Crystal; System; Method; Remark; Result
InGaZnO4 quenched into the amorphous state at 3 K ps⁻¹; "Ga atom (bonded to 4 O; 2.97 Å from the defect) at an O vacancy (charge 0; the missing O was bonded to 2 In and 1 Zn; nearest metals In at 1.8 Å, In at 1.9 Å, Zn at 2.0 Å, Ga at 3.0 Å and Zn at 3.4 Å)"; LAK on r2SCAN geometries; "such values missed their lab check; a learned potential made the glass"; quadrupole coupling C_Q of ⁷¹Ga -17.2 MHz
Ga2O3 in the amorphous state; "Ga atom (bonded to 5 O; 3.91 Å from the defect) at an O vacancy (charge 0; the missing O was bonded to 2 Ga; nearest metals Ga at 1.3 Å, Ga at 1.6 Å, Ga at 3.0 Å, Ga at 3.5 Å and Ga at 3.7 Å)"; r2SCAN; "such values missed their lab check; a learned potential made the glass; includes a lasting rearrangement of the glass"; "quadrupole coupling C_Q of ⁷¹Ga 14.6 MHz; field-gradient asymmetry η 0.54"